First-principles data

## hexagonal SnNb$_{3}$S$_{6}$ [P6$_{3}$22], vanadium incorporated on the Nb sublattice (site 2 of 2), 1 of 12 replaced
hybrid DFT (HSE06) results
density of states within about 0.4 eV of the Fermi level: 0.260 states/eV per atom

## tetragonal Co$_{2}$FeCr [P4/mmm]
PBEsol+DMFT results
largest lasting moment of a d shell in the paramagnet: 1.097 μB
largest instantaneous moment of a d shell: 2.288 μB

## tetragonal Pd$_{2}$ScY [P4/mmm]
DFT (r2SCAN) results
volume: 20 Å³ per atom

## orthorhombic Ru$_{5}$La$_{2}$Si$_{4}$ [Fmmm], neutral H interstitial defect ($\mathrm{H_{i}}$), 33-atom supercell
DFT-PBEsol results
remark: doubtful: the average over energy may be far from the value at the Fermi level itself, and can even change the other way
density of states within about 0.4 eV of the Fermi level: 0.353 states/eV per atom

## hcp Al [P63/mmc], Li substituting for Al, 6.25% Li
LAK results
density of states within about 0.4 eV of the Fermi level: 0.383 states/eV per atom

## akimotoite (MgSiO3) [R-3], Te substituting for Si, 1 in 8
DFT (r2SCAN) results
substitution energy: 8.6 eV

## cubic Mn$_{2}$NbHf (1 1 0) surface [Fm-3m], 4.3 Å thick layer
DFT-PBEsol results
mean distance to the nearest neighbour: 2.474 Å
distance between the film's outermost nuclei: 2.712 Å
shortest distance between two atoms: 2.435 Å

## rhombohedral Mo$_{4}$C$_{3}$ [R3m], neutral vacant Mo site ($\mathrm{Va_{Mo}}$) (site 1 of 4), 28-atom supercell
DFT (r2SCAN) results
mean outward shift of the defect site's first shell of neighbours: 0.021 Å
largest shift of a host atom: 0.124 Å

## tetragonal ZnNiPtTi [I-4m2], Ta incorporated on the Ti sublattice ($\mathrm{Ta_{Ti}}$), 1 of 8 replaced
hybrid DFT (HSE06) results
substitution energy: 1.3 eV

## chalcopyrite SnCdSb$_{2}$ (1 1 0) surface, 18.4 Å thick layer
DFT (r2SCAN) results
electron affinity: 4.4 eV

## Ga$_{3}$CoZr$_{2}$, (10-10) surface slab, roughly 9 angstroms thick, using the ordered phase's crystallographic axes, outermost gallium atoms replaced by tin
BEEF-vdW results
work function: 4.0 eV

## Hf2SiAsTe2 [P-4m2], sheet, 2 layers
DFT (LDA) results
work function: 4.6 eV

## NbS$_{2}$Br$_{2}$, I incorporated on the Br sublattice ($\mathrm{I_{Br}}$) in a sheet, 1 of 12 replaced
hybrid DFT (HSE06) results
electron affinity: 3.6 eV

## monoclinic AuPd$_{2}$Pt [C2/m], In incorporated on the Au sublattice ($\mathrm{In_{Au}}$), 1 of 9 replaced
DFT-PBEsol results
density of states within about 0.4 eV of the Fermi level: 1.213 states/eV per atom

## chalcopyrite CuBS$_{2}$, Li incorporated on the B sublattice ($\mathrm{Li_{B}}$), 1 of 10 replaced
DFT-PBEsol results
substitution energy: -0.1 eV

## cubic PdCr$_{3}$ [Pm-3n]
DFT (r2SCAN) results
remark: doubtful: the cells may be in different spin or electronic states, so their differences needn't come from the stated change
density of states within about 0.4 eV of the Fermi level: 1.327 states/eV per atom